rhombohedral MgGeN2 (space group No. 166) was studied in PBEsol on HSE06 bands + spin-orbit coupling, where its spherically averaged electron mobility μn (300 K) equals 414.4 cm²/(V s), its electron mobility perpendicular to the c axis at 300 K equals 461.3 cm²/(V s), its mobility of electrons parallel to the c axis at T = 300 K equals 320.5 cm²/(V s), its average electron mobility in the strained plane at 300 K equals 390.9 cm²/(V s), its electron drift mobility at 300 K, perpendicular to the strain plane equals 461.3 cm²/(V s) and its directionally averaged hole mobility at 300 K equals 73.32 cm²/(V s). SrCa3S4 (space group P4/mmm) was studied in DFT (PBEsol), where its ε(0) equals 12.